Calculations on the decomposition of chemisorbed or physisorbed CH$_3$NCH$_2$ to surface-bound CH$_3$NCH and H on Si/Ti-terminated Ti$_5$Si$_3$(0001) with harmonic transition-state theory on r2SCAN+rVV10//rev-vdW-DF2 (remark: the same calculation in rev-vdW-DF2 missed its lab check on barriers; run without spin, with rev-vdW-DF2's change with spin added; the program warned about an electronic state) yield a log10 k$_f$(200 °C) in s⁻¹ of 9.2, a log10 k$_f$(300 °C) in s⁻¹ of 9.9, a log10 k$_f$(400 °C) in s⁻¹ of 10.4, a 300 °C reverse rate constant per site at unit coverages, log10(k/s⁻¹) of -5.0 and a log10 of the reaction probability per gas-surface collision at 300 °C of 0.0. With harmonic transition-state theory on RPBE//rev-vdW-DF2, we obtain for the reaction SiH(CH3)3* → SiH(CH3)2* + CH3* on Ir(111) (remark: it probably has a faster way to split; the reactant is unbound in this method, so this means little) a log10 k$_f$(200 °C) in s⁻¹ of -3.0, a log10 k$_f$(300 °C) in s⁻¹ of -0.6 and a log10 k$_f$(400 °C) in s⁻¹ of 1.1. With harmonic transition-state theory on RPBE//rev-vdW-DF2, we obtain for the surface reaction NH$_3$(ads) + Cl(ads) → NH$_2$(ads) + HCl(ads) on Co/Si-terminated CoSi$_2$(110) a common logarithm of the rate constant of the forward reaction in s⁻¹ per site, at 200 °C and unit coverages of 0.3, a common logarithm of the rate constant of the forward reaction in s⁻¹ per site, at 300 °C and unit coverages of 2.4, a common logarithm of the rate constant of the forward reaction in s⁻¹ per site, at 400 °C and unit coverages of 3.9 and a 300 °C reverse rate constant per site at unit coverages, log10(k/s⁻¹) of 8.4. Calculations on Mo(NH$_2$)F$_3$* dissociation to Mo(NH$_2$)F$_2$* and F* on the Mo/N termination of β-Mo$_2$N(001) with harmonic transition-state theory on optB88-vdW//rev-vdW-DF2 (remark: the same calculation in rev-vdW-DF2 missed its lab check on barriers; an earlier saddle may be higher) yield a log10 k$_f$(200 °C) in s⁻¹ of 3.8, a log10 k$_f$(300 °C) in s⁻¹ of 5.5, a log10 k$_f$(400 °C) in s⁻¹ of 6.7 and a 300 °C reverse rate constant per site at unit coverages, log10(k/s⁻¹) of 8.3. With harmonic transition-state theory on r2SCAN+rVV10//rev-vdW-DF2, we obtain for dissociation of adsorbed TiF$_3$ into TiF$_2$* and F* on Al-terminated Al$_3$Ti(110) (remark: the same calculation in rev-vdW-DF2 missed its lab check on barriers; may include the slab's own magnetism) a log10 k$_f$(200 °C) in s⁻¹ of 5.0, a log10 k$_f$(300 °C) in s⁻¹ of 6.4 and a log10 k$_f$(400 °C) in s⁻¹ of 7.4. Calculations on the reaction Co(Me-amd)* → Co(CH3NC(CH3)NCH2)* + H* on Co/Si-terminated CoSi(100) (Me-amd: N,N'-dimethylacetamidinate) with harmonic transition-state theory on rev-vdW-DF2 (remark: this method missed its lab check on barriers; the barrier may be too low, as DFT didn't follow the whole path) yield a log10 k$_f$(200 °C) in s⁻¹ of 9.3, a log10 k$_f$(300 °C) in s⁻¹ of 10.1 and a log10 k$_f$(400 °C) in s⁻¹ of 10.7. With harmonic transition-state theory on rev-vdW-DF2, we obtain for the reaction CH3CCH* → CH3CC* + H* on Si-terminated tetragonal MoSi2(112) (remark: this method missed its lab check on barriers) a log10 k$_f$(200 °C) in s⁻¹ of 4.6, a log10 k$_f$(300 °C) in s⁻¹ of 6.1, a log10 k$_f$(400 °C) in s⁻¹ of 7.2 and a log10 of the reaction probability per gas-surface collision at 300 °C of 0.0. Calculations on the reaction Al(acac)* → Al* + acac* on Al-terminated θ-CuAl2(001) (acac: acetylacetonate) with harmonic transition-state theory on optB88-vdW//rev-vdW-DF2 (remark: the same calculation in rev-vdW-DF2 missed its lab check on barriers; the surface itself rearranges; DFT didn't follow the whole path) yield a log10 k$_f$(200 °C) in s⁻¹ of 6.2, a log10 k$_f$(300 °C) in s⁻¹ of 7.4, a log10 k$_f$(400 °C) in s⁻¹ of 8.3 and a 300 °C reverse rate constant per site at unit coverages, log10(k/s⁻¹) of 4.3.